A Cl atom (in Cl3Ti; bonded to Ti; one of 3 alike) of the adsorbed product of the step S-H* + TiCl4 → S-TiCl3* + HCl on zinc-blende ZnS(110) with 1 H2S per top Zn (⅓ dissociated into SH and H) (coverage 0.82 per nm²) was studied in PBEsol ΔSCF on r2SCAN+rVV10 geometries (remark: not checked against measurements; the surface is metastable, as it has a lower form; the product may have lower forms), where its Cl 2p3/2 XPS chemical shift referenced to the Cl atom bonded to Ti in the free TiCl4 molecule equals -2.17 eV.
Within PBEsol ΔSCF on r2SCAN+rVV10 geometries, a Cl atom (bonded to Zr; one of 4 alike) of intact adsorbed ZrCl4 on SiO2 (amorphous, 4.1 surface F per nm²) (coverage 0.69 per nm²) (remark: not checked against measurements; one small patch, and a learned potential made the glass; the surface is metastable, as it has a lower form) is found to have a Cl 2p3/2 XPS chemical shift referenced to the Cl atom bonded to Zr in the free ZrCl4 molecule of -0.80 eV.
Within RPBE ΔSCF on r2SCAN+rVV10 geometries, a Cl atom (bonded to Al, and to Ru of the surface; one of 2 alike) of intact adsorbed AlMeCl2 on bare Ru(0001) (coverage 0.99 per nm²) (remark: not checked against measurements; at best metastable, as a reacted form is lower) is found to have a core-level Cl 2p3/2 binding-energy shift (relative to Cl bonded to Al in gaseous AlMeCl2, after adding the adsorbate-free surface's work function) of -2.28 eV.
Within r2SCAN ΔSCF on r2SCAN+rVV10 geometries, a Cl atom (bonded to Hf; Cl-Hf 2.37 Å; one of 2 alike) of intact adsorbed HfCl4 on bare Si(111), with adatoms and rest atoms (2×2) (coverage 0.65 per nm²) (remark: not checked against measurements; the real surface's full reconstruction is left out; partly dissociated, with a bond stretched by over 18%; at best metastable, as a reacted form is lower) is found to have a Cl 2p3/2 XPS chemical shift referenced to the Cl atom bonded to Hf in the free HfCl4 molecule of -2.61 eV, an initial-state contribution to the chlorine 2p3/2 chemical shift from chlorine bonded to hafnium in HfCl4 vapour of -0.76 eV and a Cl 2p3/2 BE shift due to final-state effects, referenced to Cl bound to Hf in HfCl4 vapor of -1.85 eV.
A Cl atom (bonded to Ge of the surface) of reacted ClF3 (split into Cl (on Ge) and 3 × F (on Si)) on Si0.5Ge0.5(100)-p(2×2) (clean, asymmetric-dimer model) (coverage 0.82 per nm²) was studied in PBEsol ΔSCF on r2SCAN+rVV10 geometries (remark: not checked against measurements; one random arrangement of the alloy; other products may be lower), where its Cl 2p3/2 core-level shift with respect to Cl bound to 3 F atoms in gaseous ClF3 equals -9.37 eV.
Within r2SCAN ΔSCF on r2SCAN+rVV10 geometries, a Cl atom (in BCl2; bonded to B) of reacted BCl3 (split into BCl2 (on O and Zn) and Cl (on Zn)) on bare w-ZnO(10-10) (coverage 0.75 per nm²) (remark: not checked against measurements; other products may be lower) is found to have a Cl 2p3/2 XPS chemical shift referenced to the Cl atom bonded to B in the free BCl3 molecule of -1.22 eV, an initial-state contribution to the chlorine 2p3/2 chemical shift from chlorine bonded to boron in BCl3 vapour of 0.11 eV and a Cl 2p3/2 BE shift due to final-state effects, referenced to Cl bound to B in BCl3 vapor of -1.33 eV.
A Cl atom (in Cl4W; bonded to W; accepting 2 H bonds from O; one of 4 alike) of the adsorbed product of the step O-H* + WCl5 → O-WCl4* + HCl on hydroxylated alpha-phase Al2O3 (0001) with 15.3 × 10¹⁴ bridging OH groups per cm² (coverage 0.73 per nm²) was studied in HSE06 ΔSCF on r2SCAN+rVV10 geometries (remark: not checked against measurements; the product may have lower forms), where its Cl 2p3/2 XPS chemical shift referenced to the Cl atom bonded to H in the free HCl molecule equals -4.05 eV.
Within RPBE ΔSCF on r2SCAN+rVV10 geometries, a Cl atom (in Cl2HSi; bonded to Si, and to Al of the surface) of reacted SiHCl3 (split into Cl2HSi (on Al) and Cl (on Al)) on bare Al(111) (coverage 0.91 per nm²) (remark: not checked against measurements; other products may be lower) is found to have a Cl 2p3/2 binding energy shift relative to Cl bonded to Si in gas-phase SiHCl3 (work function of the adsorbate-free surface added) of -3.14 eV.